calcium metagermanate in Cmcm
functional: r²SCAN
density: 5.13 g/cm³
energy above competing phases: 99 meV/atom
cohesive energy: 5.31 eV/atom
experiment: CaGeO3 (perovskite, Pnma): density = 5.17 g/cm³

yttrium metaphosphate in Cc
functional: DD-RSH-CAM with spin-orbit coupling
calculated band gap: 10.68 eV